Simulation summary

Q: What does PBEsol+DMFT give for Nb4InC2P (P-6m2)?
A: The calculated band gap is 0.00 eV.